First-principles data

Within DFT-HSE06, V_Si near the interface of HfO2/SiO2 on Si0.75Ge0.25(001) strained to Si (4.5 Å into the Si0.75Ge0.25 from interface 4, the lower (001) face of Si0.75Ge0.25 against SiO2, site bonded to 1 Ge + 3 Si) (remark: one site in one model) is found to have a total spin moment in charge state -2 of 0.00 μ_B and a shortest distance between neighboring atoms across the vacancy, Si-Ge, charge state -2 of 2.82 angstrom.
O-deficient site (V_O) with 2 H added, close to the a-La2O3/a-SiO2 interface (1.6 Å into the a-SiO2 from interface 1) was studied in DFT-r2SCAN (remark: one site in one model; the passivant doesn't stay bonded at the defect; the defect moves or rebonds away from this site; an unsure charge correction; its depth differs with its charge; the same calculation in HSE06 missed its lab check), where its defect level (+4/0) above E_V of a-La2O3 equals 2.10 eV.
Within RPBE on rescaled r2SCAN geometries, an unsupported 1.83-nm-thick nanosheet with (101) faces, made of titanium trialuminide [I4/mmm] (Al3Ti-type (D022), 21 atomic planes, Al termination on both sides, truncated 0.87 Å above the next Al layer, 300 K, transport direction [010]) (remark: not checked against measurements) is found to have a conductance per unit width in the ballistic limit of 9.97 G₀/nm, a ballistic conductance per unit area of 0.416 ×10¹⁵ S/m², a (G_bal/A)/(G_bal/A)_bulk of 0.775 and a ratio of electrical conductivity to that of the bulk for a common constant relaxation time of 0.628.
Within BEEF-vdW on rev-vdW-DF2 geometries, an ordered monolayer of the alcohol C8H18O (R-OH → RO* + ½ H2, R = octyl) on clean rhodium (111) surface (1-molecule cell, 5.36 molecules/nm²) (remark: not checked against measurements) is found to have a monolayer formation energy per molecule from the uncoated substrate and the vapor (negative values favorable) of -0.40 eV and a work function of the bare surface of 5.36 eV.
The reaction Ga(C2H5)3(g) + NH2* → NH(Ga(C2H5)2)* + C2H6(g) (exchange with a surface group; the two bonds swap partners) at a surface Al atom on otherwise adsorbate-free AlN(10-10) surface (H* on an N next to the site, 1.23 nm² cell) was studied in r2SCAN+rVV10, where its r(Ga-N), bond formed, in the product geometry equals 1.88 angstrom.
A Zn atom (bonded to 5 O; to 4 O without the defect; 2.72 Å from the defect) at interstitial H (charge -1; as a hydroxyl; nearest metals Zn at 2.5 Å, Zn at 2.7 Å, In at 2.8 Å, Zn at 2.8 Å and In at 3.1 Å) in amorphous In-Zn-O with In:Zn = 1:2 was studied in DFT-r2SCAN (remark: such values missed their lab check; a learned potential made the glass; it may ionize in a larger cell; metals trap two of the electrons, and in HSE06 such forms are almost never as stable as charge +1; includes a lasting rearrangement of the glass), where its ⁶⁷Zn NMR quadrupolar coupling parameter C_Q equals 23.7 MHz and its asymmetry parameter η of the electric field gradient tensor equals 0.22.
Within optB88-vdW on rev-vdW-DF2 geometries, an ordered monolayer of the sulfonic acid C10H5F17O3S (R-SO3H → RSO3* + ½ H2, R = 1H,1H,2H,2H-perfluorodecyl) on bare Au(111) (2.75 molecules per nm², 1 per cell) (remark: not checked against measurements; noisy by about 0.05 eV; without the herringbone reconstruction) is found to have a work function of the bare surface of 5.49 eV.
Within LAK on r2SCAN geometries, a Zn atom (bonded to 4 O; 3.15 Å from the defect) at an O vacancy (charge 0; the missing O was bonded to 1 Ga and 2 Zn; nearest metals Zn at 1.6 Å, Zn at 1.6 Å, Ga at 1.6 Å, Zn at 3.2 Å and Zn at 3.4 Å) in amorphous Ga-Zn-O with Ga:Zn = 1:5 (remark: such values missed their lab check; a learned potential made the glass; the sign means little, as η is near 1) is found to have a ⁶⁷Zn NMR quadrupolar coupling parameter C_Q of -22.2 MHz.
Within PBEsol on HSE06 geometries, the Si–Ti complex (Si_Zr–Ti_Zr) in monoclinic zirconium dioxide (charge -1, spin 1/2, about C1 symmetry, nucleus: Zr with 7 O at 2.07 to 2.25 Å, 3.37 Å from the atom with the most spin) is found to have a site spin magnetisation (Voronoi-cell integration) of 0.006 electrons.
Within DFT-r2SCAN, interstitial H near the interface of Si4O5N2 on Si(001) (1.3 Å into the Si from interface 1, bonded to 1 N at charge +1, bonded to 1 Si at charge -1) (remark: one site in one model; its rebonding leaves an atom further out short of a bond; its depth differs with its charge; the same calculation in HSE06 missed its lab check) is found to have an effective U for charge state 0 of -0.84 eV.
Within ωB97M-V//ωB97X-D3(BJ), the reactant complex of the gas-phase oxidative addition Rh(MeCp) + SiHCl3 → RhH(SiCl3)(MeCp) (multiplicity = 3) (remark: not checked against measurements) is found to have a ΔH_298 with respect to the isolated reactants of -63.2 kJ/mol.
the gas-phase DEA channel Cr(OAc)3 + e⁻ → Cr(OAc)2 + OAc⁻ was studied in B2GP-PLYP-D3(BJ)//ωB97X-D3(BJ) (remark: not checked against measurements), where its 0 K thermochemical threshold energy equals 0.29 eV.